First-principles data

According to r2SCAN + spin-orbit coupling, C12H11CdN9O3 in C2 has a valence-band spin-splitting energy of 0.00 meV and a conduction-band spin splitting of 0.00 meV.
At the r2SCAN + spin-orbit coupling level, C10H6AgNO2 in P-1 shows a valence-band spin-splitting energy of 0.00 meV, an α (VB spin splitting) of 0.00 eV Å, a conduction-band spin splitting of 0.00 meV and a linear spin-splitting coefficient of the conduction band of 0.00 eV Å.
According to r2SCAN + spin-orbit coupling, Li2Ti2Pt2GaAl in P-4m2 has a valence-band spin-splitting energy of 7 meV, an α (VB spin splitting) of 0.11 eV Å and a conduction-band spin splitting of 0.00 meV.
According to r2SCAN + spin-orbit coupling, ZnIn2Te2S2 in P1 has a valence-band spin-splitting energy of 24 meV, an α (VB spin splitting) of 0.53 eV Å, a conduction-band spin splitting of 12 meV and a linear spin-splitting coefficient of the conduction band of 0.60 eV Å.
At the r2SCAN + spin-orbit coupling level, C14H14N2S3 in P-1 shows a valence-band spin-splitting energy of 0.00 meV, an α (VB spin splitting) of 0.00 eV Å, a conduction-band spin splitting of 0.00 meV and a linear spin-splitting coefficient of the conduction band of 0.00 eV Å.
At the r2SCAN + spin-orbit coupling level, CaLa2HfO6 in R3 shows a valence-band spin-splitting energy of 9 meV, a conduction-band spin splitting of 0.00 meV and a linear spin-splitting coefficient of the conduction band of 0.05 eV Å.
According to r2SCAN + spin-orbit coupling, LaSc(BO3)2 in R-3 has a valence-band spin-splitting energy of 0.00 meV, an α (VB spin splitting) of 0.00 eV Å, a conduction-band spin splitting of 0.00 meV and a linear spin-splitting coefficient of the conduction band of 0.00 eV Å.
According to r2SCAN + spin-orbit coupling, rubidium tellurate in C2/m has a valence-band spin-splitting energy of 0.00 meV, an α (VB spin splitting) of 0.00 eV Å, a conduction-band spin splitting of 0.00 meV and a linear spin-splitting coefficient of the conduction band of 0.00 eV Å.
According to r2SCAN + spin-orbit coupling, TlCuHfSeS2 in Cmcm has a valence-band spin-splitting energy of 0.00 meV, an α (VB spin splitting) of 0.00 eV Å, a conduction-band spin splitting of 0.00 meV and a linear spin-splitting coefficient of the conduction band of 0.00 eV Å.
According to r2SCAN + spin-orbit coupling, RbMgInF6 in Imma has a valence-band spin-splitting energy of 0.00 meV, an α (VB spin splitting) of 0.00 eV Å, a conduction-band spin splitting of 0.00 meV and a linear spin-splitting coefficient of the conduction band of 0.00 eV Å.
According to r2SCAN + spin-orbit coupling, K6Br5Cl in C2/m has a valence-band spin-splitting energy of 0.00 meV, an α (VB spin splitting) of 0.00 eV Å, a conduction-band spin splitting of 0.00 meV and a linear spin-splitting coefficient of the conduction band of 0.00 eV Å.
At the r2SCAN + spin-orbit coupling level, CaMg3Ta2N6 in C2/m shows a valence-band spin-splitting energy of 0.00 meV, an α (VB spin splitting) of 0.00 eV Å, a conduction-band spin splitting of 0.00 meV and a linear spin-splitting coefficient of the conduction band of 0.00 eV Å.